First-principles data

| Compound | System | Method | Remark | Electromechanical coupling kt² [%] |
|---|---|---|---|---|
| wurtzite AlN co-doped with In (8.33% of cation sites) and La (8.33% of cation sites) | relaxed lattice parameters and positions (zero stress), one Al40In4La4N48 SQS, no configurational averaging | LDA | the same calculation in r2SCAN+rVV10 missed its lab check | 7.1 |